Computed values

At the PBE level, orthorhombic YbScSi2 (Amm2) ((100) plane strained biaxially by +0.75%) shows an a-axis lattice constant of 3.734 angstrom, a b of 4.245 angstrom, a unit cell dimension c of 10.46 angstrom, a density ρ of 5.489 g cm⁻³, an average distance from each atom to its closest neighbor of 2.662 angstrom and a smallest first-neighbour distance of silicon of 2.427 angstrom.
According to PET-MAD-S 1.6 (machine-learned potential), rhombohedral ordered In0.8Al0.2N (R3m) has a cell volume per atom of 14.5 Å³/atom.
According to GFN1-xTB (tight binding), trigonal Al3P2As (P-3m1) has a cell volume per atom of 17.0 Å³/atom.
According to PET-OMat-S (machine-learned potential), rhombohedral ordered Cd0.5Zn0.5Te (R3m) (+2% biaxial strain in (0001), no Poisson relaxation) (remark: without LO-TO splitting) has a highest phonon wavenumber at q = 0 (without LO–TO splitting) of 156 cm^-1.
According to SevenNet-0+D3(BJ) (machine-learned potential), monoclinic ordered Ga1.5Al0.5O3 (Cm) (uniaxial strain ∥ [001]: -2%) has a cell volume per atom of 10.3 Å³/atom.
At the PBEsol level, monoclinic Mo4GaSe4S4 (Cm) (uniaxial strain ∥ [001]: -1.5%) shows a maximum local spin moment of 0.135 μ_B, a ΔE vs. the undeformed cell of 1.597 meV per atom and a σ_uniaxial (tensile > 0) of -1.962 GPa.
According to r2SCAN+D3(BJ), cubic Sr2Si (Fm-3m) has a bulk modulus B0 of 33 GPa.
According to revPBE, NiMn2Zn (P4/mmm) has a lowest zone-center optical phonon frequency (negative if imaginary) of 50.15 cm^-1.
According to PBE, B2 TiCu (Pm-3m) (started as P4/mmm) has a density ρ of 6.289 g cm⁻³, an average distance from each atom to its closest neighbor of 2.673 angstrom, an a-axis lattice constant of 3.087 angstrom and a shortest Cu nearest-neighbor distance of 2.673 angstrom. As measured, TiCu (amorphous) has a density of 6.25 g/cm³.
At the MACE-MPA-0 (machine-learned potential) level, trigonal RhCo6Ni5 (P3m1) (uniaxial strain ∥ [0001]: -0.8%) shows a cell volume per atom of 11.3 Å³/atom.
According to PBE0@PBE, rhombohedral WSeTe (R3m) has a calculated Eg of 1.76 eV.
According to optB88-vdW, tetragonal HfTaC2 (P4/mmm) has a C13 of 110.8 GPa, a C33 of 642.5 GPa and a C44 of 192.6 GPa.
At the PBEsol0 level, monoclinic La5ScO9 (Cm) shows a calculated min. direct gap of 5.987 eV.
At the PBEsol level, cubic ordered Sr0.5Ca0.5HfO3 (Fm-3m) (remark: doubtful) shows a hole effective mass mh* harmonically averaged over directions of 1.251 m₀.
According to r²SCAN, monoclinic SnGeSi5C5 (Cm) (+2% biaxial strain in (001), no Poisson relaxation) has a density of states within about 0.4 eV of the Fermi energy of 0.145 states/eV per atom, a ΔE vs. the undeformed cell of 8.823 meV per atom and a ⟨σ∥⟩ (tension positive) of 4.025 GPa.
According to PET-MAD-S 1.6 (machine-learned potential), trigonal ordered TaGe0.5Sn0.5 (P3m1) (remark: doubtful: the cell is unstable against strain in DFT) has a C11 of 55.74 GPa, a C12 of 114.3 GPa, a C13 of 81.31 GPa, a C33 of 237.2 GPa and a C44 of 23.30 GPa.